First-principles data

Si–Co–Si-terminated CoSi2(111) dosed from the pristine state to 12.8 adsorbed N per nm², surface area of 1.10 nm² per cell by rev-vdW-DF2//r2SCAN+rVV10 (remark: a rebuilt layer, which a real surface needn't reach) => work function Φ 4.96 eV, ΔWF vs. unmodified surface -0.34 eV
ZrN (No. 225), free-standing 1.78 nm thick (110) film, 11-layer slab by PBEsol on rescaled r2SCAN geometries (remark: this method missed its lab check on elements' work functions) => work function 3.31 eV
Nb(110) slab, initially bare, with N surface coverage of 13.0 atoms per square nanometre, surface area of 0.92 nm² per cell by r2SCAN+rVV10 (remark: a rebuilt layer, which a real surface needn't reach; this method missed its lab check on level shifts) => work function Φ 4.17 eV, ΔWF vs. unmodified surface -0.52 eV
PtAl2 (No. 225), free-standing 0.83 nm thick (110) film, 4-layer slab by PBEsol on rescaled r2SCAN geometries (remark: this method missed its lab check on elements' work functions) => work function 4.56 eV
HfSi2 (No. 63), free-standing 0.73 nm thick (001) film, 4-layer slab by DFT-r2SCAN (remark: this method missed its lab check on elements' work functions) => work function 4.41 eV
Al(100) slab, initially bare, with I surface coverage of 12.6 atoms per square nanometre, surface area of 1.27 nm² per cell by r2SCAN+rVV10 (remark: a lower structure may exist; a rebuilt layer, which a real surface needn't reach; this method missed its lab check on level shifts) => work function Φ 5.34 eV, ΔWF vs. unmodified surface 0.92 eV
an adlayer of MoCp on Si-terminated Mo5Si3(110), 1.68 nm² cell by rev-vdW-DF2 => surface work function at 2.4 adsorbates/nm² 4.06 eV, mean Bader charge per adsorbate at 2.4 per nm² 0.18 e, surface work function at 3.0 adsorbates/nm² 3.98 eV, mean Bader charge per adsorbate at 3.0 per nm² 0.15 e, surface work function at 3.6 adsorbates/nm² 3.69 eV, mean Bader charge per adsorbate at 3.6 per nm² 0.13 e
initially bare Ir(111), after adsorbing 11.8 O per nm², 0.76 nm² cell by RPBE//r2SCAN+rVV10 (remark: a rebuilt layer, which a real surface needn't reach; r2SCAN+rVV10 missed its lab check on level shifts) => work function Φ 6.08 eV, ΔWF vs. unmodified surface 0.72 eV